DFT results

compound, case, method, remark, ¹⁷O quadrupolar coupling constant C_Q [MHz], ηQ
amorphous InGaZnO₄ quenched at 270 K/ps, "O atom (bonded to 3 Ga and 1 Zn at 1.91 to 2.12 Å), defect-free quenched configuration #8", DFT (r2SCAN), such values missed their lab check; a learned potential made the glass, -3.24, 0.15